Calculated properties

| Crystal | Symmetry | System | Theory | Result |
|---|---|---|---|---|
| YNbPd (110) | I4mm | 6.8 Å thick | GGA-PBEsol | mean distance to the closest neighbouring atom 2.702 angstrom; film thickness (nucleus to nucleus) 5.122 angstrom; minimum interatomic distance 2.569 angstrom |
| PtAu (10-10) | R-3m | 4.9 Å thick | GGA-PBEsol | mean distance to the closest neighbouring atom 2.649 angstrom; film thickness (nucleus to nucleus) 3.305 angstrom; minimum interatomic distance 2.614 angstrom |
| Hf3TiNb2N6 (100) | C2/m | 6.7 Å thick | GGA-PBE | mean distance to the closest neighbouring atom 2.156 angstrom; film thickness (nucleus to nucleus) 4.674 angstrom; minimum interatomic distance 2.062 angstrom |
| hexagonal Na3P | P63/mmc | (0001) surface, 4.4 Å film | GGA-PBEsol | mean distance to the closest neighbouring atom 2.875 angstrom; film thickness (nucleus to nucleus) 2.905 angstrom; minimum interatomic distance 2.844 angstrom |
| ordered CoGe0.5Si0.5 (100) | P2_1 | 4.5 Å thick | GGA-PBE | mean distance to the closest neighbouring atom 2.349 angstrom; film thickness (nucleus to nucleus) 3.140 angstrom; minimum interatomic distance 2.300 angstrom |
| Cd2HgS2Se (11-20) | P3m1 | 8.5 Å thick | GGA-PBE | mean distance to the closest neighbouring atom 2.535 angstrom; film thickness (nucleus to nucleus) 7.092 angstrom; minimum interatomic distance 2.501 angstrom |
| Zr2Sn2S4TeSe3 | - | nanosheet | GGA-PBEsol | mean distance to the closest neighbouring atom 2.587 angstrom; z_max − z_min of the atomic positions 3.344 angstrom; lattice constant a 7.338 angstrom; b 13.27 angstrom; mean nearest-neighbour (NN) distance of selenium for a coordination number of 3 2.719 angstrom; mean nearest-neighbour (NN) distance of tellurium for a coordination number of 3 2.940 angstrom |
| HfPdSi (001) | Pnma | 7.5 Å thick | GGA-PBEsol | mean distance to the closest neighbouring atom 2.543 angstrom; film thickness (nucleus to nucleus) 6.066 angstrom; minimum interatomic distance 2.448 angstrom |
| CaGa (100) | Cmcm | 3.9 Å thick | GGA-PBEsol | mean distance to the closest neighbouring atom 2.758 angstrom; film thickness (nucleus to nucleus) 2.478 angstrom; minimum interatomic distance 2.544 angstrom |
| HfTiO4 | P2/c | (001) surface, 10.2 Å film | GGA-PBE | mean distance to the closest neighbouring atom 1.954 angstrom; film thickness (nucleus to nucleus) 8.646 angstrom; minimum interatomic distance 1.866 angstrom |
| ordered Ga0.5Al0.5P (100) | P-4m2 | 17.5 Å thick | GGA-PBE | mean distance to the closest neighbouring atom 2.367 angstrom; film thickness (nucleus to nucleus) 16.00 angstrom; minimum interatomic distance 2.333 angstrom |
| Al2SiO5 | Cmcm | (001) surface, 4.5 Å film | GGA-PBEsol | mean distance to the closest neighbouring atom 1.740 angstrom; film thickness (nucleus to nucleus) 2.907 angstrom; minimum interatomic distance 1.660 angstrom |
| half-Heusler ZrCoSb (110) | - | 4.3 Å thick | r²SCAN | mean distance to the closest neighbouring atom 2.393 angstrom; film thickness (nucleus to nucleus) 2.515 angstrom; minimum interatomic distance 2.278 angstrom |
| PdNi4 (001) | C2/m | 10.6 Å thick | r²SCAN | mean distance to the closest neighbouring atom 2.437 angstrom; film thickness (nucleus to nucleus) 9.596 angstrom; minimum interatomic distance 2.406 angstrom |
| CoCu (11-20) | P-6m2 | 8.6 Å thick | GGA-PBEsol | mean distance to the closest neighbouring atom 2.370 angstrom; film thickness (nucleus to nucleus) 7.384 angstrom; minimum interatomic distance 2.284 angstrom |
| ordered Cs0.5Na0.5Cl (11-20) | R-3m | 4.4 Å thick | GGA-PBE | mean distance to the closest neighbouring atom 2.848 angstrom; film thickness (nucleus to nucleus) 2.851 angstrom; minimum interatomic distance 2.686 angstrom |